First-principles data

At the r2SCAN meta-GGA level, F8Hg2InRb (space group P-1) shows a distance to the next valence band of 0.18 eV.
According to r2SCAN meta-GGA, CuNaO4Pb (space group Imma) has a distance to the next valence band of 0.35 eV.
At the r2SCAN meta-GGA level, AcN4VZn2 (space group I-42m) shows a distance to the next valence band of 0.67 eV.
At the r2SCAN+rVV10 level, wurtz-stannite Ag2CdS4Sn shows a distance to the next valence band of 0.11 eV.
At the r2SCAN+rVV10 level, At2BrRb3 (space group Immm) shows a distance to the next valence band of 0.02 eV.
At the r2SCAN meta-GGA level, KO3RbTi (space group P21/m) shows a distance to the next valence band of 0.00 eV.
At the r2SCAN+rVV10 level, LaAgP2Se6 (space group P-31c) shows a distance to the next valence band of 0.00 eV.
According to r2SCAN+rVV10, C10H4Br4N2 (space group P-1) has a distance to the next valence band of 0.05 eV.
According to r2SCAN+rVV10, ordered Cs1.5Na0.5AgP (space group Pm) has a distance to the next valence band of 0.17 eV.
According to r2SCAN+rVV10, RbAlCl4 (space group Pnma) has a distance to the next valence band of 0.00 eV.
According to r2SCAN+rVV10, Br2Cu2ITl (space group P21/m) has a distance to the next valence band of 0.01 eV.
At the r2SCAN+rVV10 level, Sc2Se3 (space group P-3m1) shows a distance to the next valence band of 0.02 eV.
According to r2SCAN meta-GGA, InO4P (space group I-4) has a distance to the next valence band of 0.02 eV.
According to r2SCAN+rVV10, C7H9N3S (space group P21/c) has a distance to the next valence band of 0.00 eV.
According to r2SCAN+rVV10, Tl2ZrCl5F (space group I4mm) has a distance to the next valence band of 0.15 eV.
According to r2SCAN+rVV10, CsCuP2Rb4 (space group P63/mmc) has a distance to the next valence band of 0.00 eV.